Task: estimate the r²SCAN+rVV10 result for (diethylamino)trimethylsilane adsorbed on methylated amorphous SiO2 (a model of SiOCH), with 2.8 Si-CH3 and 1.4 OH per nm² (1.45 nm² cell) (remark: not checked against measurements; one patch of a glass that a learned potential made; the slab may have a lower form).
Answer: molecular adsorption energy, E(surface + molecule) − E(surface) − E(molecule) -0.89 eV

Task: estimate the DFT-PBEsol result for Ru-site Ag at an ⟨a⟩ edge dislocation of the prismatic slip system in Ru (elemental ruthenium) (P6_3/mmc) (1/3⟨11-20⟩(1-100) slip system, line direction ξ = [0001], 1 defect per 8.5 Å of line length).
Answer: distance between Ag and its closest neighboring atom in the bulk 2.68 Å and Löwdin atomic charge on Ag (bulk) 0.57 e

Task: estimate the ωB97X-D3(BJ) result for the reaction of NiCl2 with N2H4 to form Ni(NH2NH)Cl and HCl in the gas phase (remark: a ground state's spin is unsure).
Answer: Ni-N distance (new bond, first product) 1.78 Å, Mayer bond order between the newly bonded Ni and N atoms in the first product 1.27 and Hirshfeld partial charge on the Ni atom of the first product 0.31 e

Task: estimate the hybrid DFT (HSE06) result for Cr migration by the interstitial mechanism in InGaZnO4 (P2/m) (with its cations ordered, path: the lowest for long-range travel along one line, charge +3) (remark: depends on the cell's size; not checked against measurements).
Answer: migration energy 1.39 eV

Task: estimate the PBE0-D3(BJ)//ωB97X-D3(BJ) result for the gas-phase dissociative electron attachment e⁻ + GaMe2(vinyl) → GaMe(vinyl)⁻ + CH3 (remark: not checked against measurements).
Answer: minimum energy thermochemically required for the reaction at 0 K 2.12 eV

Q: What does r²SCAN+rVV10 give for BeO (wurtzite), Mg content 8.33% of cation sites (zero pressure, one Be44Mg4O48 SQS) (remark: not checked against measurements)?
A: The piezoelectric coupling coefficient kt^2 is 1.7 %.

Q: What does r²SCAN+rVV10 give for a surface Mo atom (bonded to H and 10 Mo; level with the adsorbate-free surface's top heavy atom; one of 2 alike) beside reacted HexSH (split into C6H13S (on Mo) and H (on Mo)) on bare Mo(110) (coverage 0.89 per nm²) (remark: other products may be lower)?
A: The molybdenum–hydrogen bond length is 2.05 Å, the smallest bonded Mo–Mo distance is 2.65 Å and the maximum Mo–Mo bond length is 3.15 Å.

Q: What does CCSD(T)//ωB97X-D3(BJ) give for the gas-phase dissociation InMe2Cl → InMeCl + CH3 (remark: not checked against measurements)?
A: The BDE(0 K) is 2.67 eV.

Q: What does r²SCAN+rVV10 give for a free-standing (101) film of 3 cation layers cut from monoclinic (P21/c) HfO2 (bare) (remark: not checked against measurements; the film left that phase as it relaxed, and what it became depends on the search)?
A: The ⟨M–O⟩ bond length of 2-coordinated surface O atoms is 1.96 Å, the average Bader charge of surface O_2c is -1.24 e, the ⟨M–O⟩ bond length of 3-coordinated surface O atoms is 2.13 Å and the average Bader charge of surface O_3c is -1.34 e.

Q: What does PBE0-D3(BJ) give for the gas-phase reaction Si(GeH3)Cl3 → SiCl3 + GeH3?
A: The Si-Ge bond distance to the departing ligand in the reactant complex is 2.362 Å, the total bond order to the leaving ligand (Wiberg-Mayer analysis) is 0.90, the inverse compliance constant of the breaking bond is 167 N/m, the q_Bader(leaving ligand) in the reactant is 0.08 e and the De (frozen fragment geometries) is 308 kJ/mol.

Q: What does harmonic transition-state theory on optB88-vdW//rev-vdW-DF2 give for the reaction W((CH3)3CN)2(N(CH3)2)2* + O* → W(CH3C(CH2)(CH3)N)((CH3)3CN)(N(CH3)2)2* + OH* on W(110) (remark: the same calculation in rev-vdW-DF2 missed its lab check on barriers)?
A: The 200 °C forward rate constant per site at unit coverages, log10(k/s⁻¹) is -2.9, the 300 °C forward rate constant per site at unit coverages, log10(k/s⁻¹) is -0.2, the 400 °C forward rate constant per site at unit coverages, log10(k/s⁻¹) is 1.7 and the log10 of the site-normalized backward rate constant in s⁻¹ at unit coverages, 300 °C is 5.9.

Q: What does ωB97M-V//r²SCAN+rVV10 give for the reaction C(CH3)3* → H* + CH2C(CH3)2(g) (β-hydride elimination; the group's β H atom goes to the Si atom that bore the alkyl) at the two atoms of one dimer (Si-C(CH3)3 and Si-H) on otherwise H-saturated Si(001)(2×1) (lateral cell area of 2.36 nm²) (remark: not checked against measurements)?
A: The reaction energy with products at infinite separation is 1.44 eV.

Task: estimate the DFT (r2SCAN) result for a substitutional antimony impurity at the carbon site in 4H-carborundum (P6_3mc) (4H polytype, +1 charge state at the carbon h site).
Answer: off-centre shift of antimony relative to the lattice site 0.02 Å

Q: What does DFT (r2SCAN) give for a substitutional nitrogen dopant next to interstitial oxygen in diamond-cubic germanium (Fd-3m) (using measured cell parameters, net charge -1) (remark: such values missed their lab check; one k-point can split like atoms by about 0.3 eV)?
A: The initial-state Ge 2p core-level shift ΔEB with respect to the perfect crystal for the atom at 1.2 Å from the defect centre is -0.08 eV, the initial-state Ge 2p core-level shift ΔEB with respect to the perfect crystal for the atom at 2.2 Å from the defect centre is 0.37 eV, the initial-state Ge 2p core-level shift ΔEB with respect to the perfect crystal for the atom at 2.9 Å from the defect centre is -1.00 eV, the initial-state Ge 2p core-level shift ΔEB with respect to the perfect crystal for the atom at 3.1 Å from the defect centre is -0.34 eV, the initial-state ΔEB(Ge 2p), defective minus perfect crystal, for a single atom 3.2 Å from the defect centre (lower signed value of 2 site types there) is -0.21 eV and the Ge 2p BE shift vs. defect-free bulk in the initial-state approximation (single atom 3.2 Å from the defect centre, higher-valued of 2 environments at this distance) is 0.09 eV.

Task: estimate the DFT (r2SCAN) result for [1-100] symmetric tilt grain boundary with (11-22) boundary plane in hcp Ti (remark: this method missed its lab check; r2SCAN puts another bulk phase lower; may depend on the cell's size; the boundary is a wide layer; sensitive to the k-points).
Answer: EGB 0.128 J m⁻² and excess volume per unit area 0.06 Å

Task: estimate the harmonic transition-state theory on rev-vdW-DF2 result for the surface reaction CH2C(ads) + O(ads) → CHC(ads) + OH(ads) on Rh(111) (remark: this method missed its lab check on barriers).
Answer: 200 °C forward rate constant per site at unit coverages, log10(k/s⁻¹) -1.7, 300 °C forward rate constant per site at unit coverages, log10(k/s⁻¹) 0.9, 400 °C forward rate constant per site at unit coverages, log10(k/s⁻¹) 2.8 and log10 of the site-normalized backward rate constant in s⁻¹ at unit coverages, 300 °C 5.4